HSE06@PBE gives WMoSe₂Te₂ (space group P3m1, trigonal) a theoretical largest E_g near the Fermi energy of 0.775 eV and a theoretical energy gap between occupied and unoccupied states of 0.775 eV. r2SCAN+rVV10 gives a sheet of Sb2Se2Te (space group R3m) (1 layer) (remark: doubtful) an electron affinity χ of 4.7 eV. PBE+D3(BJ) gives a sheet of Hf3S4Se2 (space group C2/m) (2 layers) an electron affinity χ of 5.1 eV. DFT (PBE) gives the (110) face of aluminium antimonide (AlSb) (space group F-43m, cubic) (film thickness 4.4 Å) an electron affinity χ of 3.6 eV. Experiment gives it an electron affinity of 3.65 eV (single crystal, (110) face, photoelectric threshold minus gap). MACE-MPA-0 (machine-learned potential) gives a (010)-oriented M'-lutetium orthotantalate surface (space group P2/c, monoclinic) (film thickness 5.4 Å) a surface formation energy of 0.7 J m⁻². HSE03 predicts that antimony(III) sulfide (Sb₂S₃) (space group C2/m, monoclinic) has a theoretical VBM–CBM gap of 1.2 eV. When Sb2S3 (stibnite, Pnma) is measured, the band gap is 1.72 eV. DFT (PBE) predicts that the (010) surface of HfZrO4 (space group Pmmn) (7.2 Å film) has a mean nearest-neighbour distance of 2.023 Å, a z_max − z_min of the slab's atomic positions of 5.716 Å and a shortest interatomic distance d_min of 2.001 Å. PBE+D3(BJ) predicts that a two-dimensional structure of In₄Te₂SeS (space group Pm, monoclinic) (2 ML) has a valence band maximum below the vacuum level of 5.3 eV.